Formula; Symmetry; Case; Method; Remark; Result; experimental value
Sr8Ni7H24; Pm-3m; -; DFT-r2SCAN; -; enthalpy of formation -0.49 eV per atom; -
Rb3TbF6; I4/mmm; -; DFT-HSE06; 4f levels left out; calculated E_gap 6.85 eV; -
RhNbO4; I4_1md; -; DFT-r2SCAN; -; B_0 240 GPa; -
W4Al3B4; P4_2/nmc; -; r²SCAN+rVV10; -; magnetic moment per atom 0.00 μ_B/atom; -
LiGaSn2N4; I-42m; (102) facet; DFT-r2SCAN; -; surface energy σ 1.81 J/m2; -
cubic pyrochlore Bi2Ti2O7; -; (110) facet; DFT-r2SCAN; perhaps lowered by a distortion; surface energy σ 0.76 J/m2; -
LiMnFeSiN4; I-4; -; DFT-r2SCAN; -; "modulus of rigidity (G) 60 GPa; modulus of elasticity 160 GPa"; -
BaTa2Se4; Pbcm; -; DFT-HSE06; -; "calculated smallest valence-to-conduction band separation at the same k-point 1.01 eV; ρ_calc 7.80 g/cc"; -
NH4In4Br5; P-4; -; r²SCAN+rVV10; -; "pressure dependence of the mean index of refraction d⟨n⟩/dP 87.56 10⁻³ per GPa; maximum stress-optic constant C 88.78 per TPa; maximum acousto-optic figure of merit M_2 for longitudinal waves 528.33 10⁻¹⁵ s³/kg; Brillouin figure (n⁷p²/ρv)_max 2175 10⁻⁹ m² s/kg"; -
K4Pd2PoSe2S; Pmm2; (001) facet; r²SCAN+rVV10; may be polar; surface energy σ 0.48 J/m2; -
OsIr3Al4; R-3m; (01-15) facet; DFT-r2SCAN; -; surface energy σ 2.85 J/m2; -
pyrite-type SnO2; Pa-3; -; DFT-r2SCAN; -; "ρ_calc 7.54 g/cc; energy above the lowest-energy combination of other phases 99 meV atom⁻¹; cohesive energy of the solid 4.75 eV per atom"; "SnO2 (P42/mnm): cohesive energy 4.7714 eV per atom (enthalpy of atomisation at 298.15 K); SnO2 (cassiterite, P42/mnm): density 7 g/cm³ (synthetic)"
PdPtHg2; I4/mmm; (112) surface; DFT-r2SCAN; -; surface energy σ 0.88 J/m2; -
BaPbSn2O6; R3; -; DD-r²SCANH with spin-orbit coupling; -; lowest direct band-to-band transition energy minus band gap in DD-r2SCANH 0.50 eV; -
HfGe4S6; R3c; -; DFT-HSE06; -; calculated smallest valence-to-conduction band separation at the same k-point 2.02 eV; -
FeMoO3; R32; -; r²SCAN+U; -; "ρ_calc 5.99 g/cc; energy above the lowest-energy combination of other phases 17 meV atom⁻¹"; -
Na3AlAs2; Ibam; -; DFT-HSE06; -; calculated smallest valence-to-conduction band separation at the same k-point 1.75 eV; -
La4GaTe3; P2/c; -; r²SCAN+rVV10; -; calculated E_gap 0.00 eV; -
Ti2Co2SnTe; I-42d; (111) facet, without spin polarization; r²SCAN+rVV10; may be polar; surface energy σ 2.19 J/m2; -
Cu2GeO4; I4_1/amd; temperature: 300; Boltzmann equation in PET-OMat, on a structure that the potential relaxed and DFT didn't; -; "relative weight of the Wigner coherence term in κ_lat at 300 K (BTE with an ML interatomic potential) 4.00 %; four-phonon scattering fraction for heat-carrying phonons at 300 K (BTE, MLIP) 7.0 %; phonon mean-free-path at a normalised accumulated thermal conductivity of 0.5 at 300 K (Peierls–Boltzmann equation, ML interatomic potential) 43.4 nm; MLIP lattice thermal conductivity in the a direction at 300 K from the phonon BTE 18.79 W/(m·K); κ_L along b at 300 K (BTE, MLIP) 18.79 W/(m·K); κ_ph ∥ c (300 K, BTE, ML potential) 3.56 W/(m·K)"; -
CuMgPtO4; P2/m; -; r²SCAN+rVV10; -; magnetic moment per atom 0.00 μ_B/atom; -
In2SnSe3; P3m1; -; r²SCAN+rVV10; -; enthalpy of formation -0.55 eV per atom; -
SiP; P-3m1; -; DFT-HSE06; -; "electron Fermi-surface complexity factor calculated with the HSE06 hybrid functional 4.6; m_e* (HSE06, lightest direction) 0.32 m₀; HSE06 conduction-band effective mass in the heavy-mass direction 0.44 m₀; min[E_CB2(k) − E_CB1(k)] for k near the CBM (HSE06) 0.17 eV; assured Fermi surface complexity factor for electrons from HSE06 4.5; assured electron DOS mass m_de calculated with the HSE06 hybrid functional 1.07 m₀"; -
Be2GeO4; I-4; -; DFT-HSE06; -; calculated E_gap 6.12 eV; -